First-principles data

According to r2SCAN with spin–orbit coupling, Ca₂AgScSe₄ [P2/m] has a valence-band spin splitting of 0.00 meV, a spin-splitting coefficient αVB of 0.00 eV Å, a spin splitting of the conduction band of 0.00 meV and a linear spin-splitting coefficient of the conduction band of 0.00 eV Å.